Simulation summary

[rev-vdW-DF2] NiCl2 adsorbed on Si-terminated NiSi2(111) precovered with 15.6 Ni per nm², 1.15 nm² surface supercell: nearest-neighbour Ni_ads–Si_surf distance = 2.33 angstrom, shortest bond between an Ni atom of the adsorbate and an Ni atom of the surface = 2.42 angstrom, nearest-neighbour Cl_ads–Ni_surf distance = 2.23 angstrom, nickel–chlorine bond length in the adsorbate = 2.17 angstrom
[rev-vdW-DF2] Ni(acac)2 adsorbed on Ni/Si-terminated NiSi(111) precovered with 3.9 I per nm², 1.54 nm² cell, acac: acetylacetonate: nearest-neighbour Ni_ads–Si_surf distance = 2.31 angstrom, shortest bond between an Ni atom of the adsorbate and an Ni atom of the surface = 2.40 angstrom, nearest-neighbour C_ads–Si_surf distance = 2.00 angstrom, nearest-neighbour O_ads–Si_surf distance = 1.71 angstrom, maximum C-C bond length within the adsorbate = 1.52 angstrom, length of the longest C-O bond within the adsorbed species = 1.53 angstrom